orthorhombic CuGeO3 (Pmma), -1.5% uniaxial strain along [010], other dimensions held | LDA+U (remark: not the ground state) | magnetic moment: 0.20 μB/atom
LiHfIrSn (F-43m) | RPA@r2SCAN | formation energy: -0.80 eV/atom